Fe8Co2Si (C2/m), (100) surface, 6.9 Å film by PBEsol → DOS within ~0.2 eV of E$_{F}$ 0.980 states/eV per atom, electron spin polarization in an energy window around E$_{F}$ -32.56 %, maximum local spin moment 2.732 μ_B
Ru5Rh (R32), (10-10) surface, 8.1 Å film by r2SCAN → DOS within ~0.2 eV of E$_{F}$ 1.403 states/eV per atom
BaSr$_{2}$Ca$_{4}$ (11-20) surface (P3m1), 8.0 Å slab by AM05 (remark: doubtful) → DOS within ~0.2 eV of E$_{F}$ 0.888 states/eV per atom
LaZnAs$_{2}$ (100) surface (P4/nmm), 8.1 Å slab by r2SCAN → DOS within ~0.2 eV of E$_{F}$ 0.180 states/eV per atom
Zr$_{4}$AuGaN$_{2}$ (11-20) surface (P-6m2), 8.1 Å slab by HSE06 → DOS within ~0.2 eV of E$_{F}$ 0.460 states/eV per atom
Ta$_{4}$Cr (100) surface (I4/m), 3.6 Å slab by r2SCAN → DOS within ~0.2 eV of E$_{F}$ 1.000 states/eV per atom, electron spin polarization in an energy window around E$_{F}$ -12.36 %, maximum local spin moment 3.893 μ_B
TaMo (Pmmm), (110) surface, 11.7 Å film by LDA → DOS within ~0.2 eV of E$_{F}$ 0.742 states/eV per atom
ScFeC2 (P4/nmm), (100) surface, 5.0 Å film by r2SCAN+rVV10 → DOS within ~0.2 eV of E$_{F}$ 0.410 states/eV per atom, electron spin polarization in an energy window around E$_{F}$ -17.88 %, maximum local spin moment 2.876 μ_B
Rh2Ni (P-3m1), (10-10) surface, 9.1 Å film by PBEsol → DOS within ~0.2 eV of E$_{F}$ 1.673 states/eV per atom, electron spin polarization in an energy window around E$_{F}$ -18.50 %, maximum local spin moment 0.716 μ_B
SrCa$_{3}$Zn (010) surface (Cm), 8.2 Å slab by AM05 → DOS within ~0.2 eV of E$_{F}$ 0.966 states/eV per atom
MgPdAuZn (F-43m), (110) surface, 13.3 Å film by PBEsol → DOS within ~0.2 eV of E$_{F}$ 0.397 states/eV per atom
MnGaSn (001) surface (I4/mmm), 18.3 Å slab by PBEsol+SOC → DOS within ~0.2 eV of E$_{F}$ 0.664 states/eV per atom, maximum local spin moment 2.413 μ_B, magnitude of the largest atomic orbital magnetic moment 0.029 μ_B
Nb3Se2 (I4/mmm), sheet, 1 layer by optB88-vdW → DOS within ~0.2 eV of E$_{F}$ 0.363 states/eV per atom
LuVO$_{3}$ perovskite (001) surface, 7.7 Å slab by WC → DOS within ~0.2 eV of E$_{F}$ 0.410 states/eV per atom, electron spin polarization in an energy window around E$_{F}$ 100 %, maximum local spin moment 1.825 μ_B
RuCuAl$_{3}$ (110) surface (I4mm), 6.6 Å slab by r2SCAN+rVV10 (remark: doubtful) → DOS within ~0.2 eV of E$_{F}$ 0.365 states/eV per atom
Hf2Au3 (P4/nmm), (101) surface, 10.2 Å film by r2SCAN+D3(BJ) → DOS within ~0.2 eV of E$_{F}$ 0.565 states/eV per atom
TiAl$_{2}$ (10-10) surface (P6$_{3}$/mmc), 13.2 Å slab by r2SCAN → DOS within ~0.2 eV of E$_{F}$ 0.539 states/eV per atom
Hf$_{2}$As (10-10) surface (P-62m), 6.2 Å slab by HSE12 → DOS within ~0.2 eV of E$_{F}$ 0.255 states/eV per atom
Pd$_{3}$Au$_{3}$Cu$_{2}$ (100) surface (Immm), 3.9 Å slab by r2SCAN+SOC → DOS within ~0.2 eV of E$_{F}$ 0.561 states/eV per atom
RuPdZnGa (F-43m) by MS0 → DOS within ~0.2 eV of E$_{F}$ 0.309 states/eV per atom, average band velocity magnitude at E$_{F}$ 7.128 10⁵ m/s
Ba$_{2}$PtNi (11-20) surface (R3m), 4.3 Å slab by LDA → DOS within ~0.2 eV of E$_{F}$ 1.067 states/eV per atom
Mg2YAg (F-43m), (110) surface, 12.4 Å film by HSE06 → DOS within ~0.2 eV of E$_{F}$ 0.595 states/eV per atom
Ag$_{2}$Cu$_{2}$In (R-3m) by HSE06 → DOS within ~0.2 eV of E$_{F}$ 0.269 states/eV per atom
RuI3 (R-3), sheet, 1 layer by r2SCAN+rVV10 → DOS within ~0.2 eV of E$_{F}$ 1.372 states/eV per atom